DFT results

Compound; Space group; Case; Theory; Remark; Result
ZrNb2CrN4; Cm; -; MACE-MPA-0 (machine-learned potential); -; "polycrystalline shear modulus in the Voigt-Reuss-Hill approximation 104.0 GPa; E_Hill 275.5 GPa; Poisson's ratio (Hill) 0.325; longitudinal sound speed in the polycrystalline material 7.392 km s⁻¹; transverse elastic wave velocity in the polycrystal 3.766 km s⁻¹; Debye temperature from elastic constants 566.6 K"
TiPt2Se6; P-3m1; -; PBE+D3(BJ); -; ΔHf -0.61 eV/atom
Mg3Zn3Al4N8; C2; -; PET-OMat-S (machine-learned potential); -; volume per atom 11.5 Å³ per atom
NiCrS2Br2; -; ultrathin sheet; optB86b-vdW; -; net magnetization 0.46 μB per atom
KSr2AsI2; P-6m2; -; PET-MAD-S 1.6 (machine-learned potential); without LO-TO splitting; ω_max(Γ) 173 cm⁻¹
Cs2NaBiBr6; Fm-3m; -; SCAN; -; harmonic average of the effective mass of holes over crystal directions 1.924 m_0
Ba3ZrHf2O9; P4/mmm; biaxial ε∥ = +0.5%, (001) plane; PET-OMat-S (machine-learned potential); -; "strain energy 0.784 meV per atom; mean biaxial stress (tension positive) 1.657 GPa"
PbSnCl6; R3; -; PBE+D3(BJ); without LO-TO splitting; ω_max(Γ) 286 cm⁻¹
H2NiO2; P-3m1; P = 2 GPa; r2SCAN+rVV10; -; net magnetization 0.40 μB per atom
HfZrSi2S8; P422; -; DFT (PBEsol); -; volume per atom 17.9 Å³ per atom
In2GaAlP4; I-4; biaxial ε∥ = +1%, (100) plane; PET-MAD-S 1.6 (machine-learned potential); -; volume per atom 23.1 Å³ per atom
Al2PSb; R3m; biaxial ε∥ = -1%, (0001) plane; DFT (PBE); without LO-TO splitting; ω_max(Γ) 412 cm⁻¹
HfZr3O8; P-4m2; -; r2SCAN+rVV10; -; calculated smallest direct gap 4.687 eV
TaInPCl; -; ultrathin sheet, +3% in-plane biaxial strain; MACE-MPA-0 (machine-learned potential); without LO-TO splitting; ω_max(Γ) 294 cm⁻¹
3C-Ag; -; -; revPBE; -; Fermi-surface average of vF 14.22 10⁵ m/s
LaCuCr3O8; P3m1; -; PBE+U; -; "cell parameter a 5.993 Å; unit cell dimension c 5.255 Å"
GeSiO4; Cmmm; on the lattice of SnSiO4; HSE06 hybrid DFT; -; calculated E_gap 2.72 eV
CuBiSe2; Pmmn; biaxial ε∥ = +1.6%, (010) plane; PBE+D3(BJ); -; "density of states within about 0.2 eV of the Fermi energy 0.248 states/eV per atom; strain energy 2.781 meV per atom"
Hf2ZrTiS2Se6; Cm; +1.5% biaxial strain in the (100) plane; rev-vdW-DF2; -; "strain energy 3.886 meV per atom; mean biaxial stress (tension positive) 1.875 GPa"
AsSbS3; -; ultrathin sheet; HSE03; -; calculated E_gap 1.18 eV
Ca2In2O5; I4/mmm; -; SevenNet-l3i5 (machine-learned potential); -; volume per atom 15.7 Å³ per atom
Li4TeO5; P-1; -; PW91; -; harmonic average of the effective mass of holes over crystal directions 2.357 m_0
rutile WO2; -; -; r2SCAN meta-GGA; -; density of states within about 0.2 eV of the Fermi energy 0.243 states/eV per atom
Hf2TiSiO8; I-4m2; -; SevenNet-0 (machine-learned potential); -; ΔHf -3.22 eV/atom